defect chalcopyrite HgGa2S4 (100) by band alignment in G0W0 (on r2SCAN's bands) => G₀W₀ ionisation potential (IP) 8.04 eV, EA (G0W0, most stable surface) 5.01 eV
BaIn2SiSe6 (I422) by HSE06 hybrid DFT => theoretical lowest direct bandgap 2.88 eV